First-principles data

Task: estimate the GGA-PBEsol result for neutral V_{Pd} in PdTi4S8 (space group F-43m) (52-atom cell, from the pure elements).
Answer: formation energy 0.22 eV

Task: estimate the r²SCAN result for As_{Sb} (site 2 of 2) in GaIn3P2Sb2 (space group P1) (1 in 8).
Answer: lattice constant a 4.285 Å, lattice constant b 7.481 Å, lattice constant c 7.483 Å, mean distance from the doped site to its 4 nearest neighbours 2.626 Å and change in volume per atom -1.303 %